* Ag7AuF4 (P3m1): DFT (r2SCAN) total magnetic moment per atom 0.00 μB/atom
* Na2Mg2Zr4Ru3 (I4/mmm): DFT (r2SCAN) (remark: the magnetic order is undecided) total magnetic moment per atom 0.00 μB/atom
* Ta2O5 (I4/m): DFT (r2SCAN) total magnetic moment per atom 0.00 μB/atom
* V4B11 (P6/mmm): DFT (r2SCAN) total magnetic moment per atom 0.00 μB/atom
* AuZn16Ge8Si8As31 (P1): r2SCANh total magnetic moment per atom 0.00 μB/atom
* CrW6Mo7Te28 (P-6): r2SCAN+rVV10 total magnetic moment per atom 0.00 μB/atom
* Na3Ni2SbO6 (C2/m): r2SCAN+U total magnetic moment per atom 0.00 μB/atom
* Mg8WO4(SO4)7 (Cm): r2SCAN0 total magnetic moment per atom 0.00 μB/atom